First-principles data

## tetragonal barium titanate (110) with a rhombohedral NaTlO₂(101̄4) overlayer
r²SCAN+rVV10 results
W_sep: 0.886 J/m^2
minimum atom–atom distance between film and substrate: 1.86 Å
interface dipole potential: -1.06 eV

## monoclinic lanthanum oxyorthosilicate (100) with an orthorhombic calcium orthogermanate (100) overlayer
r²SCAN+rVV10 results
W_sep: 1.14 J/m^2
minimum atom–atom distance between film and substrate: 2.31 Å
interface dipole potential: -0.699 eV

## orthorhombic tantalum(V) nitride (001) with a rhombohedral bismuth triiodide (0001) overlayer
r²SCAN+rVV10 results
W_sep: 0.435 J/m^2
minimum atom–atom distance between film and substrate: 3.07 Å
interface dipole potential: -0.576 eV

## trigonal tin diselenide (0001) with a hexagonal lithium niobite (0001) overlayer
r²SCAN+rVV10 results
W_sep: 0.861 J/m^2
minimum atom–atom distance between film and substrate: 2.51 Å
interface dipole potential: -3.87 eV

## tetragonal Cu₂HgSiTe₄(001) with a cubic nickel oxide (100) overlayer
r²SCAN+rVV10 results
W_sep: 0.796 J/m^2
minimum atom–atom distance between film and substrate: 1.99 Å
interface dipole potential: -0.300 eV

## monoclinic ScAl₃N₄(010) [wurtzite (11-20)] with a hexagonal zinc oxide (112̄0) overlayer
r²SCAN+rVV10 results
W_sep: 3.83 J/m^2
minimum atom–atom distance between film and substrate: 1.84 Å
interface dipole potential: 0.804 eV

## cubic SrN₂O₆(110) with a rhombohedral bismuth(0001) overlayer
r²SCAN+rVV10 results
remark: this method failed a lab check: work of separation
W_sep: 0.204 J/m^2

## tetragonal lanthanum copper oxyselenide (102) with a cubic holmium arsenide (100) overlayer
r²SCAN+rVV10 results
remark: this method failed a lab check: work of separation
W_sep: 1.34 J/m^2

## orthorhombic gadolinium aluminate (001) with a cubic lead selenide (110) overlayer
r²SCAN+rVV10 results
W_sep: 0.627 J/m^2
minimum atom–atom distance between film and substrate: 2.53 Å
interface dipole potential: -0.109 eV

## tetragonal molybdenum disilicide (110) with a cubic copper(111) overlayer, lattice match 2
r²SCAN+rVV10 results
W_sep: 3.49 J/m^2
minimum atom–atom distance between film and substrate: 2.51 Å
contact potential difference Φ(film) − Φ(substrate): 0.592 eV

## Sn(100) on Nb2O5(111) (B-type pentoxide structure)
r²SCAN+rVV10 results
remark: this method failed a lab check: a work of adhesion's change between two substrates
W_sep: 0.510 J/m^2
work of adhesion (capped at twice the metal surface energy): 0.508 J/m^2
contact angle: 98.3 deg

## tetragonal copper gallium diselenide (101) with a trigonal barium zincate (011̄2) overlayer
r²SCAN+rVV10 results
W_sep: 1.26 J/m^2
minimum atom–atom distance between film and substrate: 1.83 Å
interface dipole potential: -1.78 eV